Computed values

When the TS1 structure for attack of H3PO4 on TaO(OH)2-OTaO(OH)2 (a molecular model of Ta2O5) leading to Ta–O cleavage in water (6 further explicit waters, etchant at 1 mol/L, a path on which the metal first binds the new group; at this point: Ta-O forms) is calculated with B3LYP-D4/C-PCM, the Ta–O(leaving group) distance is 1.903 angstrom, the imaginary frequency (absolute value) is 94 cm^-1, the tantalum–oxygen separation along the forming bond is 2.837 angstrom and the angle between the incoming and leaving groups at the reaction center is 80 deg.